DFT results

With vdW-DF-C09, we obtain for Cd2Si (space group Fm-3m) a bulk modulus of 66 GPa.

Calculations on Ga3Al4N7 (space group R3m) with DFT (PBEsol) yield a mean electron mass of 0.24 electron masses.

With DFT (PBEsol), we obtain for CaMgTl2Br3Cl3 (space group P1) a density of 4.832 g/cm³, a mean distance to the nearest neighbour of 2.696 Å, a lattice constant a of 7.042 Å, a lattice constant b of 7.224 Å, a lattice constant c of 7.374 Å and a mean distance from Cl to its 2 nearest neighbours of 2.569 Å.

With RS-DDH, we obtain for Li2PbF6 (space group P-31m) a calculated band gap of 7.30 eV.

With PET-OMAD-S (machine-learned potential), we obtain for ScHf3Ti2 (space group Amm2) a bulk modulus of 87 GPa.

Calculations on NaMgP (space group P4/nmm) with r2SCAN meta-GGA yield a mean lattice thermal conductivity at 300 K of 2.617 W/(m K), a lattice thermal conductivity across the c axis at 300 K of 2.988 W/(m K), a lattice thermal conductivity along the c axis at 300 K of 1.875 W/(m K) and a mean lattice thermal conductivity at 300 K with a single isotope of each element of 2.650 W/(m K).

With PET-OMat-S (machine-learned potential), we obtain for ZrAuAg2 (space group I4/mmm) a volume of 18.6 Å³ per atom.

With vdW-DF3-opt2, we obtain for Sr2SCl2 (space group R-3m) a bulk modulus of 23 GPa.